Computed values

| crystal | space group | theory | result |
|---|---|---|---|
| BaCo2NbN3 | Pm | r²SCAN | ρ 6.32 g cm⁻³; energy above the convex hull of competing phases 158 meV atom⁻¹; atomization energy per atom 5.21 eV atom⁻¹; density of states at the Fermi level 0.09 per eV per atom |
| monoclinic Cs2Ag2ZnAs2 (cesium silver zinc arsenide) | C2/m, monoclinic | r²SCAN+rVV10 | ρ 4.50 g cm⁻³; energy above the convex hull of competing phases 72 meV atom⁻¹; atomization energy per atom 2.60 eV atom⁻¹ |
| monoclinic MgSc2S4 (magnesium scandium sulfide) | C2/m, monoclinic | r²SCAN | ρ 2.79 g cm⁻³; atomization energy per atom 5.13 eV atom⁻¹ |
| tetragonal BaV4TlAs4 (barium vanadium thallium arsenide) | P4/mmm, tetragonal | r²SCAN | ρ 6.31 g cm⁻³; atomization energy per atom 3.99 eV atom⁻¹; density of states at the Fermi level 0.282 per eV per atom |
| monoclinic Fe2HfSe4 (iron hafnium selenide) | C2/m, monoclinic | r²SCAN+U+rVV10 | ρ 6.02 g cm⁻³ |
| CoMnFeCrN4 | Pmma | r²SCAN | ρ 4.14 g cm⁻³; energy above the convex hull of competing phases 78 meV atom⁻¹; atomization energy per atom 4.75 eV atom⁻¹; density of states at the Fermi level 0.24 per eV per atom |
| monoclinic SrSnGeO5 | C2/c, monoclinic | r²SCAN | ρ 5.50 g cm⁻³; atomization energy per atom 5.19 eV atom⁻¹ |
| monoclinic ordered Cs1.5Rb0.5PbSn0.5Si0.5 | Cc, monoclinic | r²SCAN+rVV10 | ρ 4.85 g cm⁻³; energy above the convex hull of competing phases 63 meV atom⁻¹; atomization energy per atom 2.49 eV atom⁻¹ |
| rhombohedral Sc3N (scandium nitride) | R-3m, rhombohedral | r²SCAN | ρ 3.42 g cm⁻³; energy above the convex hull of competing phases 19 meV atom⁻¹; atomization energy per atom 5.30 eV atom⁻¹; density of states at the Fermi level 0.38 per eV per atom |
| monoclinic ordered In0.4Al0.6N | P2_1, monoclinic | r²SCAN | ρ 5.17 g cm⁻³; energy above the convex hull of competing phases 18 meV atom⁻¹; atomization energy per atom 4.95 eV atom⁻¹ |
| cubic Rb2HfIrO6 (rubidium hafnium iridium oxide) | Fm-3m, cubic | r²SCAN | ρ 8.02 g cm⁻³; energy above the convex hull of competing phases 27 meV atom⁻¹; atomization energy per atom 5.20 eV atom⁻¹ |
| trigonal Ba8Ta7O24 (barium tantalum oxide) | P3m1, trigonal | r²SCAN | ρ 8.10 g cm⁻³; energy above the convex hull of competing phases 46 meV atom⁻¹; atomization energy per atom 6.81 eV atom⁻¹; density of states at the Fermi level 0.12 per eV per atom |